{"compound": "tetragonal zirconium manganese germanide (ZrMnGe2)", "space_group": "P4/nmm, no. 129", "method": "HSE06 hybrid DFT", "remark": "doubtful: it includes the strain energy of another functional's geometry", "formation energy from the elements [eV per atom]": -0.5}
{"compound": "orthorhombic Br1 Cl1 Ge1", "space_group": "Pmn2_1, no. 31", "system": "Sb substituting for Ge, site fraction 1/8", "method": "r²SCAN+rVV10", "substitutional energy [eV]": 1.1}